At the GGA-PBEsol level, orthorhombic KSbO₃ (space group Pnma) shows a density of 5.555 g/cm3, an average nearest-neighbor distance ⟨dNN⟩ of 2.128 angstrom, a lattice constant a of 5.606 angstrom, a length of lattice vector b of 7.933 angstrom, a c-axis lattice parameter of 5.615 angstrom and a closest interatomic contact involving potassium of 2.694 angstrom.
At the r²SCAN level, ScP2S4Br (space group P4/mmm) shows a density of 2.792 g/cm3, an average nearest-neighbor distance ⟨dNN⟩ of 2.391 angstrom, a lattice constant a of 4.454 angstrom, a c-axis lattice parameter of 9.447 angstrom and an average distance from the Br site to its 2 nearest neighbors of 2.496 angstrom.